Computed values

HISS predicts that vacant N site near the boundary between Al₂O₃ and Al₀.₂₅Ga₀.₇₅N(0001) (Al₀.₂₅Ga₀.₇₅N side of interface 2, the N-face (0001̄) of Al₀.₂₅Ga₀.₇₅N facing Al₂O₃, 6.1 Å in, 4 Ga neighbours) (remark: one site in one model; a metastable level in HSE06; not converged with the cell's size; the same calculation in HSE06 missed its lab check) has a (+3/+2) charge transition level above the VBM of Al₀.₂₅Ga₀.₇₅N of 1.42 eV.
TASK predicts that nitrogen on the oxygen site near the interface of SiO₂ on polar-face Al₀.₂₅Ga₀.₇₅N (Al₀.₂₅Ga₀.₇₅N(0001̄)/a-SiO₂, N face, interface 2, 1.2 Å into a-SiO₂, site coordinated by 2 Si) (remark: one site in one model; includes a wider rearrangement of the stack; not converged with the cell's size; the same calculation in HSE06 missed its lab check) has a (+2/+1) charge transition level above the VBM of Al₀.₂₅Ga₀.₇₅N of 0.13 eV and a (+1/-1) charge transition level above the VBM of Al₀.₂₅Ga₀.₇₅N of 1.73 eV.
HSE gives an N vacancy near the interface of Si3N4 on the polar faces of Al0.25Ga0.75N (5.0 Å into the amorphous Si3N4 from interface 1, the metal face, (0001), of Al0.25Ga0.75N against Si3N4, at a site bonded to 3 Si) (remark: one site in one model; includes a wider rearrangement of the stack; its rebonding leaves an atom further out short of a bond; this method missed its lab check) a (+3/+1) charge transition level above the VBM of Al₀.₂₅Ga₀.₇₅N of 1.08 eV, an Ec − E(+3/+1), Al₀.₂₅Ga₀.₇₅N of 2.64 eV, a trap energy ET − EV for the +3/+1 transition, with respect to the a-Si₃N₄ valence band of 0.54 eV and a trap level (+3/+1) below EC of a-Si₃N₄ of 3.90 eV.